Computed values

formula & system & theory & remark & result \\
\hline
hydroxylated monoclinic HfO2(-111), with 2.3 terminal OH and 2.3 bridging OH per nm² & reaction Cr(CO)6 → Cr(CO)5* + CO (neutral ligand's displacement), 1.31 nm² cell & r2SCAN+rVV10 & not checked against measurements; a more strongly bound state lies off this path & adsorption energy prior to reaction, negative for binding -0.91 eV \\
β-phase Si$_3$N$_4$ (0001) surface functionalized with NH$_2$ at 6.0 groups/nm² and NH at 6.0 groups/nm² & etch step (*N)2SnF2 + HF(g) → (*N)SnF3···*NH (HF adding across the Sn-N back bond; once the site has reacted with 1 HF; Sn in place of the reacting Si atom; the site also has a dative bond to *NH2), supercell cross-section 1.50 nm² & RPBE//r2SCAN+rVV10 & not checked against measurements & pre-reaction adsorption energy (negative = favorable) -0.45 eV; relative energy of the product (separated reactants = 0) -0.19 eV \\
clean alpha-Al$_2$O$_3$ (1$\bar{1}$02) & etch step *AlBr + HBr(g) → *AlBr-Br + H (on 1 O), where Br is shared with Al (HBr splitting its H-Br bond; once the site has reacted with 1 HBr), supercell cross-section 1.22 nm² & HSE06-D3(BJ)//r2SCAN+rVV10 & not checked against measurements & pre-reaction adsorption energy (negative = favorable) -0.74 eV; relative energy of the product (separated reactants = 0) -0.66 eV \\
Ge(111) capped by a monolayer of F, one on each topmost Ge & etch step Br2(g) → Br (on a further Ge) + Br (on the site's own Ge), with the surface's Ge-Ge and Ge-Ge (the named bond) parted (the first reaction of Br2 near the Ge-Ge back bond of (*Ge)2GeF2; once the site has reacted with 1 F2), 1.25 nm^2 surface supercell & rev-vdW-DF2//r2SCAN+rVV10 & not checked against measurements; an adsorbed atom starts beneath the surface & pre-reaction adsorption energy, negative for a bound state -0.23 eV; energy of reaction, separated reactants to product -0.98 eV \\
AlN(0001) surface with spectator H adatoms away from the reaction site & reaction NH3(g) + C2H5* → NH2* + C2H6(g) (exchange with a surface group; the molecule's H atom bonds to the surface group's C atom, and the rest of the molecule stays on the surface) at a surface Al atom, H adatoms at 0.75 per surface atom, one of them on an adjacent Al, 1.00 nm² cell & r2SCAN+rVV10 & not checked against measurements & adsorption energy prior to reaction, negative for binding -2.56 eV; reaction energy from separated reactants to separated products -1.41 eV; energy of reaction from isolated reactants to adsorbed products, before any product desorbs -2.08 eV; desorption energy of the volatile product 0.67 eV \\
hydroxylated α-cristobalite SiO$_2$(101) (single silanols, 4.9 OH/nm²) & reaction O-H* + InEt3 → O-InEt2* + C2H6 (first ligand exchange), slab area 1.63 nm² per cell & HSE06-D3(BJ)//r2SCAN+rVV10 with a ωB97M-V cluster correction & not checked against measurements & adsorption energy prior to reaction (negative values indicate binding) -1.09 eV; reaction energy from separated reactants to separated products -2.10 eV; E(adsorbed products before desorption) − E(separated reactants) -2.40 eV; energy of desorption of the volatile reaction product 0.30 eV \\
otherwise H-covered 4H-SiC(11-20) & reaction N2(g) → N2* (addition to dangling bonds; one N atom bonds to each site) at two top atoms that face each other across a trough (bare Si and bare C), 1.07 nm² cell & rev-vdW-DF2//r2SCAN+rVV10 & not checked against measurements; one of the step's bonds has already formed & adsorption energy prior to reaction, negative for binding -0.55 eV \\
H-terminated Si(100)-(2×1) with one H per dimer atom & reaction Si-H* + InCp → Si-In* + CpH (ligand exchange on a hydrogen-ended surface), slab area 1.18 nm² per cell & RPBE//r2SCAN+rVV10 & not checked against measurements & adsorption energy prior to reaction (negative values indicate binding) 0.24 eV; reaction energy from separated reactants to separated products 0.83 eV; E(adsorbed products before desorption) − E(separated reactants) 0.85 eV; energy of desorption of the volatile reaction product -0.02 eV \\